DFT results

According to DFT (r2SCAN), Zr2Hf3ScN6 (C2/m) has an imaginary part of the interband dielectric function at 3 eV of 1.1 and an imaginary part of the interband dielectric function at 5 eV of 3.7.